Within DFT (r2SCAN), Zn<sub>7</sub>InCrSn<sub>3</sub>ON<sub>11</sub> [Pmn2<sub>1</sub>] is found to have an atomic volume of 12.8 Å^3/atom.

Within DFT (r2SCAN), Li<sub>2</sub>Lu<sub>2</sub>Y<sub>4</sub>N<sub>7</sub> [R-3m] is found to have an atomic volume of 13.2 Å^3/atom.

Pt<sub>3</sub>As<sub>2</sub>Se<sub>9</sub> [P31m] (carriers: electrons) was studied in hybrid DFT (HSE06), where its HSE06 electron effective mass along the lightest direction equals 0.92 m₀, its HSE06 conduction-band effective mass in the heavy-mass direction equals 1.56 m₀, its assured electron density-of-states effective mass (HSE06) equals 1.41 m₀, its HSE06 Fermi surface complexity factor for electrons equals 6.1, its assured HSE06 conduction-band complexity factor equals 1.1 and its smallest HSE06 direct gap between the first and second conduction bands near the band edge equals 0.04 eV.

Ni<sub>7</sub>O<sub>8</sub> [Fm-3m] (double counting: following, bands: r2scan, kelvin: 600, wavelength: 633) was studied in r²SCAN+DMFT at 600 K with no U on the anions, paramagnetic, at long wavelengths, where its long-wavelength refractive index from DMFT equals 2.65.

rhombohedral chromium sesquisulfide (temperature: 300) was studied in hybrid DFT (HSE06), where its four-phonon scattering rate normalized to the total rate for heat-carrying phonons at room temperature (BTE at the HSE06 level) equals 3.6 % and its Λ at κ<sub>cum</sub>/κ<sub>L</sub> = 0.5 (HSE06 phonon BTE, 300 K) equals 81.5 nm.

BiInS<sub>2</sub> [R-3m] was studied in DFT (r2SCAN), where its bulk modulus B<sub>0</sub> equals 40 GPa.

Within the Boltzmann equation for a metal (r²SCAN, scaled by Ziman's formula, with PBEsol's spin-orbit correction), Zr<sub>4</sub>Mo<sub>3</sub>Re<sub>3</sub>Tc<sub>2</sub> [Amm2] is found to have a phonon contribution to the resistivity at 77 K from Ziman's formula with the r2SCAN functional and any spin-orbit coupling (SOC) correction of 16.94 uOhm cm.

TlErSe2 [R-3m] was studied in hybrid DFT (HSE06), where its larger of the average electron and hole effective masses in HSE06 equals 0.79 m₀.

Within DFT (r2SCAN), Rh<sub>3</sub>Ga<sub>7</sub> [Im-3m] is found to have an atomic volume of 16.5 Å^3/atom.

The (116) facet of CsK<sub>8</sub>Br [I4/mmm] was studied in r²SCAN+rVV10, where its surface energy equals 0.16 J/m^2.

Li<sub>2</sub>BeGeS<sub>4</sub> [Pna2<sub>1</sub>] was studied in DFT (r2SCAN), where its lattice thermal conductivity along the a axis at room temperature from the Boltzmann transport equation with r2SCAN equals 8.25 W m⁻¹ K⁻¹, its BTE-calculated b-direction phonon thermal conductivity κ<sub>ph</sub> at room temperature in r2SCAN equals 8.92 W m⁻¹ K⁻¹, its lattice thermal conductivity along the c axis at room temperature (BTE, r2SCAN) equals 12.60 W m⁻¹ K⁻¹, its phonon mean free path at 50% cumulative lattice thermal conductivity at room temperature (BTE, r2SCAN) equals 110.9 nm, its isotope-pure κ<sub>ph</sub> at room temperature, averaged over directions (BTE, r2SCAN) equals 10.20 W m⁻¹ K⁻¹ and its r2SCAN BTE 4ph share of heat-carrying phonon scattering at room temperature equals 6.9 %.

FeNiB2 [P21/m] was studied in DFT (r2SCAN), where its theoretical density equals 7.15 g/cm3, its decomposition energy ΔE<sub>d</sub> (compound minus competing phases) equals 19 meV atom⁻¹ and its electronic density of states at the Fermi level N(E<sub>F</sub>) equals 0.42 per eV per atom.

MoPo<sub>2</sub> [P6<sub>3</sub>/mmc] was studied in hybrid DFT (HSE06), where its calculated direct gap E<sub>g</sub>^dir equals 1.24 eV.

Within r²SCAN+D4, ZnAs2Cl2 [R-3m] (temperature: 300) is found to have a maximum directional lattice thermal conductivity at room temperature from the Boltzmann transport equation with r2SCAN of 8.51 W m⁻¹ K⁻¹, an isotope-pure κ<sub>ph</sub> at room temperature, averaged over directions (BTE, r2SCAN) of 5.81 W m⁻¹ K⁻¹, a r2SCAN BTE 4ph share of heat-carrying phonon scattering at room temperature of 15.0 %, a phonon mean free path at 50% cumulative lattice thermal conductivity at room temperature (BTE, r2SCAN) of 34.7 nm, a lattice thermal conductivity along the a axis at room temperature from the Boltzmann transport equation with r2SCAN of 8.51 W m⁻¹ K⁻¹ and a BTE-calculated b-direction phonon thermal conductivity κ<sub>ph</sub> at room temperature in r2SCAN of 8.51 W m⁻¹ K⁻¹.

The (011) surface of Zr3W2N8 [Cmce] was studied in DFT (r2SCAN) (remark: may be polar), where its surface energy equals 1.75 J/m^2.

Within r²SCAN, from the optical spectrum, La<sub>2</sub>OTe<sub>4</sub> [Amm2] is found to have a plasma frequency of the conduction electrons of 5.88 eV.